Calculated properties

Calculations on As4Ca2NpTh [P2/m] with r2SCAN+rVV10 yield an enthalpy of formation of -1.46 eV per atom.
Calculations on Cl3EuO12 [P63/m] with DFT-r2SCAN yield an average Bader volume of Eu of 14.8 Å³, an average Bader volume of Cl of 5.2 Å³ and an average Bader volume of O of 15.1 Å³.
With DFT-r2SCAN, we obtain for Ga2InNi [Cmcm] a reflectivity for light of wavelength 450 nm of 63 %, a reflectivity for light of wavelength 550 nm of 67 %, a reflectivity for light of wavelength 633 nm of 67 % and a reflectivity for light of wavelength 650 nm of 67 %.
With r2SCAN+rVV10, we obtain for La2OSnSr [P4/mmm] a modulus of rigidity of 38.4 GPa, a Young's modulus of 96.9 GPa, a Poisson ratio of 0.26, a crystallographic density D_x of 6.42 g/cm³, a bulk modulus B of 67.3 GPa and an elastic anisotropy (universal index) of 0.09.
Calculations on Sn5F12 [P21/c] with DFT-r2SCAN yield a C46 of 1.5 GPa.
Calculations on Mo2NbW5 [I4/mmm] with DFT-r2SCAN yield a real part of the dielectric function at 633 nm of 0.44 and an imaginary part of the relative permittivity at 633 nm of 28.
With r2SCAN+rVV10, we obtain for Br6Cl2Ga2Ge [P-3] a Ga–Cl nearest-neighbor distance of 2.12 Å, a Ga–Br nearest-neighbor distance of 2.37 Å and a Ge–Br nearest-neighbor distance of 2.81 Å.
Calculations on Yb2Cu3(TeO3)4Cl4 [P-1] with r2SCAN+rVV10 yield an effective density of states in the valence band at 300 K of 4e+20 cm^-3 and an energy separation to the next valence band of the same spin of 0.03 eV.